Simulation summary

Task: estimate the WC result for Cu_Au in hcp Au (substituted fraction x = 1/36) (remark: doubtful: it includes the strain energy of another functional's geometry).
Answer: ΔE_sub 0.07 eV

Q: What does HSE06+D3(BJ) give for As_S in 1T-NbS2 (substituted fraction x = 1/18) (remark: doubtful: the cells may differ in a second way, such as a distortion that only some of them made, so their differences needn't come from the stated change)?
A: The ΔE_sub is 1.52 eV.

Q: What does DFT (PBEsol) give for Sn_Al (site 4 of 4) in MnAl5 (P2_1/m) (substituted fraction x = 1/30)?
A: The ΔE_sub is 0.25 eV.

Task: estimate the PET-OMAD-S (machine-learned potential) result for Cl_Se in Ag2HgSnS2Se2 (C2) (substituted fraction x = 1/8).
Answer: ΔE_sub -0.27 eV

Task: estimate the DFT (PBEsol) result for S_O (next to 1 Nb) in ZrNbO4F (P222_1) (substituted fraction x = 1/16).
Answer: ΔE_sub 3.48 eV

Task: estimate the DFT (PBEsol) result for Zn_Si (site 4 of 4) in NbW3Si8 (P4/mmm) (substituted fraction x = 1/32).
Answer: ΔE_sub 1.33 eV

Task: estimate the AM05 result for Sb_Cu in CuCNS (P6_3mc) (substituted fraction x = 1/8) (remark: doubtful: it includes the strain energy of another functional's geometry).
Answer: ΔE_sub 2.72 eV

Q: What does r2SCAN meta-GGA give for Ag_In in Ti2In (I4/mmm) (substituted fraction x = 1/9)?
A: The ΔE_sub is 0.67 eV.

Q: What does DFT (PBEsol) give for Rh substituting for Ag in AgInTe2 (I-42d) (1 in 10) (remark: doubtful)?
A: The ΔE_sub is 1.12 eV.

Q: What does r2SCAN+D3(BJ)-ATM give for As_Se in BSeS (P-1) (substituted fraction x = 1/12) (remark: doubtful: it includes the strain energy of another functional's geometry)?
A: The ΔE_sub is 1.03 eV.

Q: What does r2SCAN+D3(BJ) give for O_N (site 1 of 3) in Ta2Nb4CN5 (P-6m2) (substituted fraction x = 1/20)?
A: The ΔE_sub is -1.69 eV.

Task: estimate the DFT (PBEsol) result for Au_Pd (4-fold site) in Ca2MgPd3As4 (P-4m2) (substituted fraction x = 1/12).
Answer: ΔE_sub 0.47 eV